Simulation summary

At the anisotropic Eliashberg theory in r2SCAN level, ZnZr₃ in #123 (spin-orbit: if heavy) shows a r2SCAN superconducting critical temperature from the anisotropic Eliashberg equations with any spin–orbit coupling (SOC) correction applied of 4.4 K.